Calculated properties

At the RPBE//r²SCAN+rVV10 level, the etch step (*N)2(*NH)Ge(NH2) + HF(g) → (*N)2(*NH)GeF + NH3(g) (HF replacing NH2; Ge in place of the reacting Si atom) on β-Si₃N₄(0001) with 6.0 × 10¹⁴ NH₂/cm² and 6.0 × 10¹⁴ NH/cm² (1.50 nm² cell) (remark: r2SCAN+rVV10 missed its lab check on barriers; a higher saddle may lie on the way; the saddle covers only a later part of the step) shows an activation energy from the adsorbed state of 1.13 eV and a TS energy relative to isolated reactants of 0.61 eV.
According to HSE06-D3(BJ)//r²SCAN+rVV10, the etch step (*Ge)2(*SiCl)GeCl + HCl(g) → (*Ge)(*SiCl)GeCl2 + *GeH (HCl breaking the Ge-Ge back bond) on Si₀.₅Ge₀.₅(100)-(2×1):Cl (one Cl per dimer atom) (at the Ge that starts bonded to Cl at 2.16, Ge at 2.44, Ge at 2.45 and Si at 2.47 Å, whose 2.45 Å bond breaks, 1.22 nm² cell) (remark: r2SCAN+rVV10 missed its lab check on barriers; a lower path may exist; one random arrangement of the alloy) has an activation energy from the adsorbed state of 1.86 eV, a TS energy relative to isolated reactants of 1.69 eV, an activation energy of the reverse reaction of 1.29 eV and an overall activation barrier ΔE‡ (largest uphill difference between any state and a subsequent one) of 1.86 eV.
At the rev-vdW-DF2//r²SCAN+rVV10 level, the reaction C5H4N* + H2 → pyridine + H* at a full inhibitor layer of pyridine (bound by pyridine → C5H4N* + ½ H2; 4.5 per nm²) on bare TiN(100) slab (1.78 nm² cell) (remark: r2SCAN+rVV10 missed its lab check on layers' densities and losses) shows an activation barrier from the adsorbed state of 0.62 eV, an ETS relative to the separated reactants of 0.50 eV, an energy of the adsorbed products relative to the separated reactants of -0.40 eV, a ΔEr for non-interacting reactants going to non-interacting products of 0.69 eV and a reaction energy for desorption of the gaseous product of 1.10 eV.
At the r²SCAN+rVV10 level, the reaction F* + HfCp(NMe2)3 → NMe2* + Hf(C5H5)F(NMe2)2 (HfCp(NMe2)3 = (cyclopentadienyl)tris(dimethylamido)hafnium) on amorphous SiO₂ surface with 4.1 F atoms per nm² (1.45 nm² cell) (remark: this method missed its lab check on barriers; a higher saddle may lie on the way; a lower path may exist; one patch of a glass that a learned potential made; the slab has a lower form) shows an activation barrier from the adsorbed state of 0.00 eV, an ETS relative to the separated reactants of -0.89 eV and a largest step barrier relative to a minimum on the path of 0.16 eV.
At the rev-vdW-DF2 on r²SCAN+rVV10 geometries level, the reaction Si-N + H2O → Si-OH + H-N of one molecule with one Si-N bond in hydrogenated amorphous silicon nitride (SiN:H) with 20% H (modelled as Si44N62H26) (at one 1.74 Å bond picked for a low transition state, with the attacked Si bonded to 4 N, and the leaving N to 1 H and 2 Si at angles of 115° and 124° to the bond) (remark: barely checked against measurements; the glass is a bond-switching model; probably about 0.2 eV too low, to judge by coupled cluster on molecules; next to no barrier is left with zero-point energy; the attacked bond doesn't fully break) shows an activation energy relative to the molecule's lowest-energy state next to the bond of 0.08 eV.
According to rev-vdW-DF2//r²SCAN+rVV10, the reaction SiMe2(C2H4CF3)(NMe2) → C7H15F3NSi* + H* (by C-H scission; SiMe2(C2H4CF3)(NMe2) = (dimethylamino)dimethyl(3,3,3-trifluoropropyl)silane) on clean Mo(110) surface (1.12 nm² cell) (remark: r2SCAN+rVV10 missed its lab check on barriers) has an activation barrier from the adsorbed state of 0.43 eV and an ETS relative to the separated reactants of -0.78 eV.
According to r²SCAN+rVV10, the reaction H* + H* → H2(g) (recombinative desorption) at neighbouring atoms of two dimers in one row (Si-H and Si-H) on H-covered Si(001)-2×1, with one Sb atom just under the site (2.36 nm² cell) (remark: this method missed its lab check on barriers; its electronic state is in doubt) has an activation energy of 1.55 eV and a reverse barrier from the adsorbed products of 0.33 eV.
According to r²SCAN on r²SCAN+rVV10 geometries, the reaction Si-O + H2O → Si-OH + H-O of one molecule with one Si-O bond in Si₃₂P₄O₇₄ model of phosphosilicate glass with one phosphorus atom per eight silicon atoms (at one 1.62 Å bond picked as typical, with the attacked Si bonded to 4 O, and the leaving O to 2 Si at an angle of 137° to the bond) (remark: barely checked against measurements; the glass is a bond-switching model; probably about 0.2 eV too low, to judge by coupled cluster on molecules) has an activation energy relative to the molecule's lowest-energy state next to the bond of 1.87 eV.
At the RPBE//r²SCAN+rVV10 level, the reaction Cl* + H* → HCl(g) (recombinative desorption) at the two atoms of one dimer (Si-Cl and Si-H) on H-covered silicon (001) surface with 2×1 periodicity, apart from the reaction site, containing one subsurface Ga atom just under the reaction site (2.36 nm² cell) (remark: r2SCAN+rVV10 missed its lab check on barriers) shows an activation energy of 2.19 eV, a reverse barrier from the adsorbed products of 0.17 eV and an overall energy barrier including desorption (largest rise from any state to a later one) of 2.19 eV.
According to rev-vdW-DF2//r²SCAN+rVV10, the etch step (*Si)2(*SiH)SiH + HCl(g) → (*Si)2SiHCl + *SiH2 (HCl breaking the Si-Si dimer bond; biaxially strained by -2%) on Si(100)-2×1 with the dangling bond of every dimer atom saturated by one H (1.14 nm² cell) (remark: r2SCAN+rVV10 missed its lab check on barriers) has an activation energy from the adsorbed state of 1.23 eV, a TS energy relative to isolated reactants of 1.08 eV, an activation energy of the reverse reaction of 1.92 eV and an overall activation barrier ΔE‡ (largest uphill difference between any state and a subsequent one) of 1.23 eV.
According to RPBE//r²SCAN+rVV10, the reaction NH3(g) + H* → NH2* + H2(g) (exchange with a surface group; the molecule's H atom bonds to the surface group's H atom, and the rest of the molecule stays on the surface) at a surface Al atom on otherwise uncovered (11-20) surface of AlN (1.07 nm² cell) (remark: not checked against measurements; a higher saddle may lie on the way; the barrier may be largely the molecule's release from another site) has an activation energy from the adsorbed state of 1.59 eV, an ETS relative to separated reactants of 0.08 eV and a reverse barrier from the adsorbed products of 0.55 eV.
At the rev-vdW-DF2//r²SCAN+rVV10 level, the reaction SiH2Cl2 → SiH2Cl* + Cl* (dissociative adsorption) on W(110) clean surface (1.13 nm² cell) (remark: r2SCAN+rVV10 missed its lab check on barriers; a barrierless path may exist; a lower path may exist) shows an activation energy from the adsorbed state of 0.04 eV, an ETS relative to separated reactants of -2.67 eV and a reverse reaction barrier of 0.77 eV.
According to rev-vdW-DF2//r²SCAN+rVV10, the etch step *NbOCl + *Cl → NbOCl2(g) (the Nb is an adatom, and takes Cl from the terrace) on Nb(110) with 0.8 Cl per nm² on its terrace (1.23 nm² cell) (remark: not checked against measurements; the saddle may be that of another motion) has an activation energy of 0.45 eV and a reverse activation energy from an intermediate of 0.33 eV.
According to RPBE//r²SCAN+rVV10, the reaction OH* + H* → H2O(g) (recombinative desorption) at two neighbouring top atoms (Ga-OH and Ga-H) on H-passivated GaN(0001), except at the reaction site (H on three top atoms in four, 1.05 nm² cell) (remark: r2SCAN+rVV10 missed its lab check on barriers) has an activation energy of 1.50 eV, a reverse barrier from the adsorbed products of 0.08 eV and an overall energy barrier including desorption (largest rise from any state to a later one) of 2.16 eV.
At the rev-vdW-DF2//r²SCAN+rVV10 level, the reaction Ru(chd)(CO)3 → Ru(chd)(CO)2* + CO (Ru(chd)(CO)3 = tricarbonyl(1,3-cyclohexadiene)ruthenium) on hydroxylated monoclinic ZrO2(-111), with 4.5 bridging OH per nm² (1.33 nm² cell) (remark: r2SCAN+rVV10 missed its lab check on barriers) shows an activation barrier from the adsorbed state of 1.32 eV and an ETS relative to the separated reactants of 0.66 eV.
According to PBE0-D3(BJ) on r²SCAN+rVV10 geometries, the reaction Si-O + HF → Si-F + H-O of one molecule with one Si-O bond in Zn₂SiO₄ in the amorphous state (mean over 2 typical bonds) (remark: barely checked against measurements; a learned potential made the glass; probably about 0.2 eV too low, to judge by coupled cluster on molecules; the search is unsure in glasses with a metal; many such bonds gave no path; the molecule may have easier ways to react; at some sites a higher saddle may lie on the way; at some sites it includes the molecule's move from another atom, where it may react more easily; at some sites the molecule is no longer intact at the start) has an activation energy relative to the molecule's lowest-energy state next to the bond of 0.56 eV.